{"compound": "Cu6NbVSe8", "space_group": "P-42m", "method": "r²SCAN", "electron Frohlich coupling": 0.185, "electron polaron binding [meV]": 5.1, "electron polaron mass [m_e]": 1.8, "hole Frohlich coupling": 0.117, "hole polaron binding [meV]": 3.2, "hole polaron mass [m_e]": 0.69}
{"compound": "LuNbO4", "space_group": "C2/m", "method": "r²SCAN", "electron Frohlich coupling": 3.77, "electron polaron binding [meV]": 249, "electron polaron mass [m_e]": 3.4, "mean longitudinal polar phonon [meV]": 63}
{"compound": "LaBiO3", "space_group": "R-3", "method": "r²SCAN", "electron Frohlich coupling": 2.28, "electron polaron binding [meV]": 138, "electron polaron mass [m_e]": 1.2, "hole Frohlich coupling": 4.28, "hole polaron binding [meV]": 265, "mean longitudinal polar phonon [meV]": 58}
{"compound": "Li2B2O4(OH)4", "space_group": "P21/c", "method": "r2SCAN+rVV10 and r2SCAN", "electron Frohlich coupling": 3.11, "electron polaron binding [meV]": 278, "electron polaron mass [m_e]": 2.8, "mean longitudinal polar phonon [meV]": 85}
{"compound": "PbB5O7F3", "space_group": "Cmc21", "method": "r²SCAN", "electron Frohlich coupling": 9.62, "hole Frohlich coupling": 7.54, "mean longitudinal polar phonon [meV]": 51}
{"compound": "MgCdTe2", "space_group": "Amm2", "method": "r2SCAN+rVV10 and r2SCAN", "electron Frohlich coupling": 0.556, "electron polaron binding [meV]": 12, "electron polaron mass [m_e]": 0.20, "hole Frohlich coupling": 1.04, "hole polaron binding [meV]": 23, "hole polaron mass [m_e]": 0.66}
{"compound": "calcium metatantalate", "space_group": "C2/m", "method": "r²SCAN", "electron Frohlich coupling": 3.34, "electron polaron binding [meV]": 251, "electron polaron mass [m_e]": 3.6, "hole Frohlich coupling": 3.72, "hole polaron binding [meV]": 292, "mean longitudinal polar phonon [meV]": 73}
{"compound": "ordered Mg0.25Zn0.75Te", "space_group": "I-42m", "method": "r2SCAN+rVV10 and r2SCAN", "electron Frohlich coupling": 0.319, "electron polaron binding [meV]": 8.8, "electron polaron mass [m_e]": 0.15, "hole Frohlich coupling": 0.654, "hole polaron binding [meV]": 18, "hole polaron mass [m_e]": 0.74}
{"compound": "SrB4O6F2", "space_group": "P-1", "method": "r²SCAN", "electron Frohlich coupling": 2.93, "electron polaron binding [meV]": 211, "electron polaron mass [m_e]": 1.2, "hole Frohlich coupling": 14.7, "mean longitudinal polar phonon [meV]": 69}
{"compound": "Cu2ZnSiS4", "space_group": "Pmn21", "method": "r²SCAN", "electron Frohlich coupling": 0.346, "electron polaron binding [meV]": 14, "electron polaron mass [m_e]": 0.28, "hole Frohlich coupling": 0.695, "hole polaron binding [meV]": 29, "hole polaron mass [m_e]": 1.1}
{"compound": "rubidium chlorochromate", "space_group": "P21/c", "method": "r²SCAN", "electron Frohlich coupling": 15.6, "hole Frohlich coupling": 18.0, "mean longitudinal polar phonon [meV]": 20}
{"compound": "La2Si3O9", "space_group": "C2/m", "method": "r²SCAN", "electron Frohlich coupling": 11.0, "hole Frohlich coupling": 10.2, "mean longitudinal polar phonon [meV]": 51}
{"compound": "lead(II) oxalate", "space_group": "P-1", "method": "r2SCAN+rVV10 and r2SCAN", "electron Frohlich coupling": 5.91, "hole Frohlich coupling": 5.81, "mean longitudinal polar phonon [meV]": 34}
{"compound": "BaYAgF6", "space_group": "P-31c", "method": "r²SCAN", "electron Frohlich coupling": 6.81, "mean longitudinal polar phonon [meV]": 29}
{"compound": "HgReO4", "space_group": "P21/c", "method": "r2SCAN+rVV10 and r2SCAN", "electron Frohlich coupling": 6.82, "hole Frohlich coupling": 7.93, "mean longitudinal polar phonon [meV]": 23}
{"compound": "Ba2YScO5", "space_group": "Cmc21", "method": "r²SCAN", "electron Frohlich coupling": 2.71, "electron polaron binding [meV]": 165, "electron polaron mass [m_e]": 1.3, "hole Frohlich coupling": 7.03, "mean longitudinal polar phonon [meV]": 58}